Simulation summary

When monoclinic RaSeS (C2/m, No. 12) is calculated with HSE06, the theoretical bandgap is 2.0 eV.
When trigonal SnThI6 (P-31c, No. 163) is calculated with r2SCAN+rVV10, the atomic volume is 45 Å³/atom.
When orthorhombic gallium oxybromide (Pmmn, No. 59) is calculated with r2SCAN+rVV10, the atomic volume is 18 Å³/atom.
When cubic SnNi4Sc (F-43m, No. 216) is calculated with r2SCAN, the magnetic moment per atom is 0.0 μB/atom.
When MgCdSe2 on InAs at +0.8% strain, cation first is calculated with VASP (LAK) (remark: positive if it keeps its carrier in the second material), the valence band offset is 1.51 eV and the CBO is 0.307 eV.
We ran r2SCAN on rhombohedral Pd3Ba (R-3m, No. 166) and found that its atomic volume is 20 Å³/atom.
When a layer of the 2H polytype of AlGaN2 with a thickness of 5 µm and a dopant density of 1·10¹⁷ cm⁻³ is calculated with VASP (mBJ), the VBR is 1190 V, the peak E-field at breakdown is 7.00 MV/cm, the log₁₀ tunnelling current density at breakdown is -3.52 A/cm² and the hole ionization threshold is 5.68 eV.
We ran r2SCAN+rVV10 on a (011) slab of monoclinic PbBaSi2O6 (P2_1, No. 4) and found that its γ_surf is 0.8 J/m^2.
When SiC: 4H-SiC with 1 N added, and 1 C and 1 Si removed, in charge state −1, structure ea7ff3 is calculated with our DFT code (PBEsol), the ΔE vs. initial structure is 1.35 eV.
We ran r2SCAN on hexagonal Be3La2Si (P6/mmm, No. 191) and found that its E_f is -0.2 eV atom⁻¹.
When cubic Al7Cu16Sc6 (Fm-3m, No. 225) is calculated with r2SCAN, the atomic volume is 15 Å³/atom.
When a cation-initiated AlP-on-SiGe3 heterostructure containing Sb–Zn atom pairs, with the substrate under −0.76% strain is calculated with PBEsol, the absolute strain in the barrier layer is 1.87 %.